DFT results

With LDA, we obtain for the (110) surface plane of rock-salt MgSe (Fm-3m, No. 225) (thickness t = 7.8 Å) (remark: doubtful: it includes the strain energy of another functional's geometry) a γ_surf of 0.8 J/m2.